Simulation summary

| formula | symmetry | case | theory | result |
|---|---|---|---|---|
| orthorhombic Sr3ZrTi2O9 | No. 65 | -2.25% biaxial strain in the (001) plane | DFT-r2SCAN | longest Ti–neighbour distance in the first coordination sphere 2.035 Å; lattice strain Δd/d_0 of the (001) planes 1.325 % |
| 2H-AlP | - | +2% uniaxial strain along [1-100] | DFT-PBE | strain averaged over the two transverse directions -0.483 % |
| tetragonal Te2MoO9 | No. 123 | at 7.5 GPa | DFT-PBE | lattice parameter a 3.775 Å; cell parameter along the c axis 11.32 Å; D_calc 5.096 g/cm^3; mean nearest-neighbour distance 1.884 Å; distance from tellurium to the closest atom in its first coordination shell 1.887 Å; longest Te–neighbour distance in the first coordination sphere 1.900 Å |
| PdAuSn8 | C222 | +3.38% shear strain between [001] and [100] | RPBE | calculated band gap 0.00 eV |